Formula  System  Theory  Remark  QCC C_Q for In-115 [MHz]
a-InGaZnO4  In atom (bonded to 5 O; 2.81 Å from the defect) at an O vacancy holding one H (charge -1; as H on metal; the missing O was bonded to 3 In and 1 Zn; nearest metals In at 2.1 Å, Zn at 2.3 Å, In at 2.5 Å, In at 2.8 Å and Ga at 3.0 Å)  LAK on r2SCAN geometries  such values missed their lab check, which had only other elements; a learned potential made the glass; it may ionize in a larger cell; metals trap two of the electrons, and in HSE06 such forms are almost never as stable as charge +1; includes a lasting rearrangement of the glass; the sign means little, as η is near 1  162
amorphous In-Zn oxide (In:Zn = 1:1)  In atom (bonded to 5 O; 3.09 Å from the defect) at an O vacancy holding one H (charge +1; as H on metal; the missing O was bonded to 1 In and 3 Zn; nearest metals Zn at 1.9 Å, Zn at 2.0 Å, Zn at 2.1 Å, Zn at 2.7 Å and In at 3.0 Å)  HSE06 on r2SCAN geometries  such values missed their lab check, which had only other elements; a learned potential made the glass; includes a lasting rearrangement of the glass; the sign means little, as η is near 1  216